formula, space group, case, theory, σ_true at 1% tensile strain [GPa], σ_true at 2.5% tensile strain [GPa], σ_true at 5% tensile strain [GPa], σ_true at 7.5% tensile strain [GPa], σ_true at 10% tensile strain [GPa], σ_true at 12.5% tensile strain [GPa]
InP, No. 216, "periodically ordered alloy containing 1 Y_In per 8 In lattice sites, In7YP8 (F-43m), uncharged cell, stretched in the [111] direction with all other strains free to relax", r2SCAN meta-GGA, 0.89, 2.25, 4.50, 6.63, 8.52, 10.0
Ni, No. 225, "tensile axis ∥ [111], all other σ_ij = 0", RPBE, 2.85, 6.89, 12.9, 17.8, 21.8, 24.9
FeAl, No. 221, "tensile axis ∥ [111], all other σ_ij = 0", DFT (PBEsol), 3.59, 8.39, 15.0, 20.2, 24.0, 26.8
W, No. 229, "periodically ordered alloy containing 1 Ga_W per 16 W lattice sites, W15Ga (Pm-3m), neutral cell, [100] uniaxial tension with lateral and shear stresses relaxed", r2SCAN meta-GGA, 3.82, 9.01, 16.4, 21.5, 24.3, 25.7